Computed values

an O vacancy with 2 H atoms added near the interface between orthorhombic HfO2(100) and amorphous SiO2 (0.7 Å into the orthorhombic HfO2 from interface 1) was studied in TASK (remark: one site in one model; a metastable level in HSE06; the passivant doesn't stay bonded at the defect; its depth differs with its charge; the same calculation in HSE06 missed its lab check), where its transition level above valence band of orthorhombic HfO2 (+4/+3) equals 3.14 eV and its transition level above valence band of orthorhombic HfO2 (+3/+2) equals 0.52 eV.

an O vacancy near the interface of orthorhombic HfO2(100) on amorphous Al2O3 (1.0 Å into the amorphous Al2O3 from interface 2, at a site bonded to 2 Al + 1 Hf) was studied in TASK (remark: one site in one model; the same calculation in HSE06 missed its lab check), where its transition level above valence band of orthorhombic HfO2 (+1/0) equals 3.40 eV.